{"compound": "Cu₂HgSiS₃Se", "space_group": "Cm, #8", "system": "(010)-oriented surface, 11.6 Å slab", "method": "HSE12s+SOC", "electron affinity [eV]": 4.49}
{"compound": "Au₃SnBi₃", "space_group": "R3̄, #148", "method": "MACE-MPA-0 (machine-learned potential)", "formation energy [eV/atom]": -0.04}
{"compound": "Zr2TiN", "space_group": "P63/mmc", "method": "r²SCAN", "volume [Å³/atom]": 16.8}
{"compound": "Pd3ZnIn2", "space_group": "P4/mmm", "system": "(101) surface, 12.0 Å film", "method": "WC", "calculated band gap [eV]": 0.00}
{"compound": "stannite Cu₂FeSnS₄", "system": "(100)-oriented surface, 13.5 Å slab", "method": "HSE06", "remark": "not the ground state", "net magnetic moment [μB/atom]": 0.50}
{"compound": "La₃Cu", "space_group": "P4/mmm, #123", "system": "(110)-oriented surface, 12.8 Å slab", "method": "LDA", "density of states within about 0.2 eV of the Fermi level [states/eV per atom]": 1.488}
{"compound": "Mn₂FePtPd₈", "space_group": "Cm, #8", "method": "r2SCAN+rVV10", "density of states within about 0.4 eV of the Fermi level [states/eV per atom]": 0.676, "spin polarisation near the Fermi level [%]": -23.04, "largest spin moment on one atom [μB]": 4.221}
{"compound": "Mn₃Co₄Al", "space_group": "I4/mmm, #139", "system": "substitutional Ga impurity at the Al site (Ga_Al), 1/4 substitution", "method": "r²SCAN", "density of states within about 0.4 eV of the Fermi level [states/eV per atom]": 0.716, "spin polarisation near the Fermi level [%]": 50.07, "net spin moment of the cell [μB]": 48.19, "largest spin moment on one atom [μB]": 3.114}
{"compound": "CaPdNiAl₅", "space_group": "Imm2, #44", "system": "neutral vacancy on the Ca sublattice (V_Ca), 32-atom supercell", "method": "r²SCAN", "mean outward shift of the defect site's first shell of neighbours [Å]": -0.009, "largest shift of a host atom [Å]": 0.063}
{"compound": "Ag₂AlGaS₄", "space_group": "I4̄, #82", "method": "PBEsol", "hole mass (harmonic mean over directions) [m_e]": 0.525, "shear modulus (Hill average) [GPa]": 21.53, "Young's modulus (Hill average) [GPa]": 58.85, "highest zone-centre vibration of the computed cell [cm⁻¹]": 425.8, "energy of mixing from AgGaS2 and AgAlS2 in the I-42d structure [meV/atom]": 1.350, "Poisson's ratio (Hill average)": 0.367}
{"compound": "HgZn₂Se₂Te", "space_group": "P3m1, #156", "system": "(112̄0)-oriented surface, 6.3 Å slab", "method": "HISS", "remark": "doubtful: it includes the strain energy of another functional's geometry", "surface energy [J/m2]": 0.29}
{"compound": "MnNi₅", "space_group": "Cmmm, #65", "system": "(010)-oriented surface, 15.7 Å slab", "method": "LDA", "density of states within about 0.2 eV of the Fermi level [states/eV per atom]": 1.545, "spin polarisation near the Fermi level [%]": -4.74, "largest spin moment on one atom [μB]": 2.794}
{"compound": "CaFeGe2O6", "space_group": "C2/c", "method": "TM", "calculated band gap [eV]": 0.00}
{"compound": "BaNCOI", "space_group": "Pnma", "system": "(001) surface, 5.9 Å film", "method": "TM", "calculated smallest direct gap [eV]": 4.359}
{"compound": "RbKSe5", "space_group": "Cm", "method": "r2SCAN+D3(BJ)", "volume [Å³/atom]": 29.3}
{"compound": "SiO₂", "space_group": "Ibam, #72", "system": "substitutional Re impurity at the Si site (Re_Si) (site 1 of 2), 1/12 substitution", "method": "B3LYP", "calculated widest gap near the Fermi level [eV]": 2.946, "calculated gap between filled and empty levels [eV]": 2.942, "net spin moment of the cell [μB]": 1, "largest spin moment on one atom [μB]": 0.804, "experimental value": "undoped SiO2 (quartz, P3121): band gap = 9.0 eV (approximate)"}
{"compound": "Cs₂TiF₄Cl₂", "space_group": "C2/m, #12", "system": "substitutional Br impurity at the Cl site (Br_Cl), 1/8 substitution", "method": "PBEsol", "mean distance from the doped site to its nearest neighbour [Å]": 2.571}
{"compound": "ZrPt₅", "space_group": "P2/m, #10", "method": "r²SCAN", "density of states within about 0.4 eV of the Fermi level [states/eV per atom]": 0.709}
{"compound": "SrBiAs", "space_group": "Cmcm", "system": "neutral Sr vacancy, 30-atom cell", "method": "HSEsol", "remark": "doubtful", "density of states within about 0.4 eV of the Fermi level [states/eV per atom]": 0.325}
{"compound": "Y₅S₆", "space_group": "C2/m, #12", "method": "r2SCAN+SOC", "remark": "doubtful: it includes the strain energy of another functional's geometry", "formation energy [eV/atom]": -2.41}
{"compound": "Mn₂GeSe₄", "space_group": "I4̄2m, #121", "system": "(101)-oriented surface, 5.1 Å slab", "method": "HSE06", "remark": "not the ground state", "net magnetic moment [μB/atom]": 1.43}
{"compound": "MoFePtNi", "space_group": "I-4m2", "method": "MACE-MPA-0 (machine-learned potential)", "volume [Å³/atom]": 13.4}
{"compound": "Bi₄S₂TeSeCl₄", "space_group": "Cm, #8", "method": "PET-OMAD-S+D3(BJ) (machine-learned potential)", "volume [Å³/atom]": 27.4}
{"compound": "Sr3Pd4Sb4", "space_group": "Immm", "system": "neutral Sb vacancy (5-fold site), 33-atom cell", "method": "HISS", "density of states within about 0.4 eV of the Fermi level [states/eV per atom]": 0.375}